Calculated properties

compound  case  method  remark  result
face-centered cubic Ir  r2SCAN-optimized geometry  PBEsol + Boltzmann transport with a constant relaxation time  the same calculation in r2SCAN missed its lab check on Hall coefficients for a constant mean free path; the mean Hall coefficient's sign depends on the scattering that is assumed  weak-field ordinary Hall coefficient at 295 K 0.382 ×10⁻¹⁰ m³/C
β-Si3N4(0001) with 6.0 F and 6.0 NH per nm²  recoil ejection of SiF from the surface, SiF launched as a whole with 21.86 eV along the outward normal, its Si having 3 bonds to surface N and lying 1.28 Å below the outermost atom, 1.50 nm² surface cell, T = 0 K, single trajectory  r²SCAN molecular dynamics  -  SiF center-of-mass kinetic energy along the surface normal at 76.17 fs 0.36 eV; SiF center-of-mass kinetic energy along the surface normal at 119.61 fs 0.24 eV
amorphous InGaZnO4  O atom (bonded to 1 Ga and 2 Zn; 2.71 Å from the defect) at interstitial H (charge -1; as H on metal; nearest metals Zn at 1.7 Å, In at 1.9 Å, Zn at 2.7 Å, In at 2.9 Å and Ga at 3.3 Å)  DFT (r2SCAN)  not checked against measurements; a learned potential made the glass; usually not the lowest form at this charge; includes a lasting rearrangement of the glass; without the cell's charged background, about 0.2 eV higher per unit of positive charge; with the core hole its sign may differ  O 1s BE shift (initial state only) vs. mean O BE of the defect-free film 0.15 eV; initial-state contribution to the O 1s binding energy shift, referenced to the same atom with no defect present -0.23 eV
the reaction AlH2(CH3)* → AlH(CH3)* + H* on Al/Ni-terminated NiAl(110)  -  r²SCAN+rVV10//rev-vdW-DF2  the same calculation in rev-vdW-DF2 missed its lab check; the top lies below the separated reactants or products  Ea from the adsorbed reactant -0.04 eV; transition-state level on the energy profile, with the gas-phase reactant as zero -2.60 eV